| crystal | space group | system | method | r2SCAN+U BTE mode-averaged phonon linewidth normalized by frequency at 300 K with mass substitution on one element [%] | fraction of κL due to wave-like tunneling at 300 K from the r2SCAN+U Boltzmann transport equation with one element's atomic mass altered [%] | four-phonon scattering fraction for heat-carrying phonons at 300 K (BTE, r2SCAN+U, one element's mass changed) [%] | phonon mean free path at 50% cumulative lattice thermal conductivity at 300 K (BTE, r2SCAN+U, one element's mass changed) [nm] |
|---|---|---|---|---|---|---|---|
| MgMo2O4 | Fd-3m, #227 | temperature: 300, mass of: Mg, mass: 40.1 | Boltzmann equation in r2SCAN+U, with Mg's mass set to 40.1 | 0.77 | 1.38 | 17.5 | 182.7 |
| PbMn2O6 | P-31m, #162 | temperature: 300, mass of: Pb, mass: 55.0 | Boltzmann equation in r2SCAN+U, with Pb's mass set to 55 | 0.80 | 1.00 | 3.0 | 64.3 |
| ErCrTeO6 | P-31c, #163 | temperature: 300, mass of: Er, mass: 141.0 | Boltzmann equation in r2SCAN+U, with Er's mass set to 141 | 0.77 | 2.41 | 3.7 | 63.2 |
| BiNiIO6 | P-31c | temperature: 300, mass of: Bi, mass: 45.0 | Boltzmann equation in r2SCAN+U, with Bi's mass set to 45 | 1.71 | 6.76 | 4.7 | 20.7 |
| MnTiO3 | R3c | temperature: 300, mass of: Mn, mass: 24.0 | Boltzmann equation in r2SCAN+U, with Mn's mass set to 24 | 1.90 | 7.00 | 5.0 | 25.6 |
| hexagonal delafossite AgFeO2 | - | temperature: 300, mass of: Ag, mass: 300.0 | Boltzmann equation in r2SCAN+U, with Ag's mass set to 300 | 1.78 | 0.64 | 16.7 | 57.4 |
| MgNiP4O12 | C2/c, #15 | temperature: 300, mass of: Mg, mass: 58.7 | Boltzmann equation in r2SCAN+U, with Mg's mass set to 58.7 | 2.18 | 16.50 | 19.7 | 19.4 |
| Ag2CrO2 | P-3m1, #164 | temperature: 300, mass of: Ag, mass: 27.0 | Boltzmann equation in r2SCAN+U, with Ag's mass set to 27 | 2.27 | 1.52 | 17.9 | 29.9 |